a-InGaO (In:Ga = 1:5), O atom (bonded to 1 In and 2 Ga; 3.50 Å from the defect) at interstitial H (charge -1; as H on metal; nearest metals Ga at 1.6 Å, Ga at 2.0 Å, Ga at 2.4 Å, In at 3.1 Å and Ga at 3.2 Å)
functional: DFT (r2SCAN)
remark: such values missed their lab check; a learned potential made the glass; usually not the lowest form at this charge
¹⁷O QCC (C_Q): 6.01 MHz
quadrupolar asymmetry parameter η_Q: 0.38

hexagonal GaN, interstitial Ta atom (Ta_i)
functional: r2SCAN with HSE06 band edges
remark: a lower state may be missing; an unsure finite-size correction; the guest may have taken a host atom's site; such peaks were too low in GaN
emission peak energy for radiative hole capture in charge state +2: 1.73 eV

breakdown of SiCl2CH3 already adsorbed on molybdenum (110) into CH3* and SiCl2*
functional: optB88-vdW//rev-vdW-DF2
remark: the same calculation in rev-vdW-DF2 missed its lab check; the barrier may be far too high, as the path may not begin at the reactant's lowest pose; further bonds break past the saddle
activation energy from the adsorbed reactant: 2.44 eV

polar orthorhombic HfO2 with Ti substituting for 3.12% of the cations, stress-free, one quasi-random Hf31TiO64 cell, single domain, axis 1 the long one and 3 along the polarization as counted from fluorite
functional: hybrid DFT (HSE06)
remark: not checked against measurements
stiffness tensor element c11: 343 GPa
stiffness tensor element c22: 413 GPa
stiffness tensor element c33: 406 GPa
stiffness tensor element c23: 124 GPa
stiffness tensor element c13: 88 GPa
stiffness tensor element c12: 125 GPa